Computed values

crystal, case, theory, remark, result
"amorphous SiO₂ with a methylated surface, used as a model of SiOCH, having 2.8 Si-CH₃ and 1.4 OH per square nanometer", "reaction [C4H12NSi]* + RuCpEt(CO)2 → [C4H12NSi]Ru(C5H5)Et(CO)* + CO (RuCpEt(CO)2 = dicarbonyl(cyclopentadienyl)(ethyl)ruthenium) at a full inhibitor layer of bis(dimethylamino)dimethylsilane (bound by SiMe2(NMe2)2 + H* → SiC4H12N* + C2H7N; 0.7 per nm²), 1.45 nm² cell, gas at 10 Pa", transition-state theory on ωB97M-V//r2SCAN+rVV10, "not checked against measurements; from a constrained structure, not a true saddle; one patch of a glass that a learned potential made; the slab may have a lower form; with estimated vibrations", "log10 of the net rate per site in s⁻¹, ignoring competing reactions (150 °C) -22.2; log10 of the net rate per site in s⁻¹, ignoring competing reactions (250 °C) -18.2; log10 of the net rate per site in s⁻¹, ignoring competing reactions (350 °C) -15.6"
bare Ru(0001) slab, "reaction C3H7O* → C3H6O + H* at a full inhibitor layer of isopropanol (bound by iPrOH → C3H7O* + ½ H2; 3.8 per nm²), 1.57 nm² cell", transition-state theory on r2SCAN+rVV10, this method missed its lab check on layers' densities and losses; a higher saddle may lie on the way; the loss may only thin the layer, "log10 of the net rate per site in s⁻¹, ignoring competing reactions (150 °C) 4.2; log10 of the net rate per site in s⁻¹, ignoring competing reactions (250 °C) 5.9; log10 of the net rate per site in s⁻¹, ignoring competing reactions (350 °C) 7.1; log10 of the net rate per site in s⁻¹, ignoring competing reactions (450 °C) 8.0"
bare W(110), "reaction Ru(EtCp)2 → Ru(EtCp)* + EtCp* (Ru(EtCp)2 = bis(ethylcyclopentadienyl)ruthenium) at a full inhibitor layer of acetic acid (bound by AcOH → C2H3O2* + ½ H2; 7.4 per nm²), less one molecule per cell,, 1.48 nm² cell, gas at 10 Pa", transition-state theory on rev-vdW-DF2//r2SCAN+rVV10, "not checked against measurements; from a constrained structure, not a true saddle; the final products' energy is unknown; the inhibitors move aside, over an unknown barrier; with estimated vibrations", "log10 of the net rate per site in s⁻¹, ignoring competing reactions (150 °C) -110.8; log10 of the net rate per site in s⁻¹, ignoring competing reactions (250 °C) -90.0; log10 of the net rate per site in s⁻¹, ignoring competing reactions (350 °C) -75.8"
"amorphous Si3N4 with 4.3 NH2 and 4.3 NH per nm², carrying the product of Ru(tmm)(CO)3 → Ru(tmm)(CO)2* + CO", "reaction Ru(tmm)(CO)2* + H2 → Ru(tmm)(CO)(H2)* + CO, 1.16 nm² cell, gas at 10 Pa", transition-state theory on rev-vdW-DF2//r2SCAN+rVV10, not checked against measurements; a lower path may exist; its edge-sharing tetrahedra may be unusually reactive; one patch of a glass that a learned potential made; the slab has a lower form; with estimated vibrations, "log10 of the net rate per site in s⁻¹, ignoring competing reactions (150 °C) -18.0; log10 of the net rate per site in s⁻¹, ignoring competing reactions (250 °C) -13.8; log10 of the net rate per site in s⁻¹, ignoring competing reactions (350 °C) -10.9; log10 of the net rate per site in s⁻¹, ignoring competing reactions (450 °C) -8.9"